Within LAK, ordered Sn0.375Si0.625 (P-43m) (remark: doubtful: it includes the strain energy of another functional's geometry) is found to have an energy of mixing from Sn and Si in the Fd-3m structure of 182.6 meV/atom.